Calculated properties

At the r²SCAN+rVV10 level, MoZnN2 (P63/mmc, No. 194) shows an electron effective mass of 0.53 m_e.
At the rSCAN level, Zr2Sc2O7 (C2/m, No. 12) shows an electron effective mass of 0.80 m_e.
At the HSE level, SrBeAsH (P3m1) shows an electron effective mass of 0.54 m_e.
At the GGA-PBEsol level, CdFrP (P4/nmm, No. 129) (remark: doubtful: the gap is so narrow that the bands may be inverted) shows an electron effective mass of 0.06 m_e.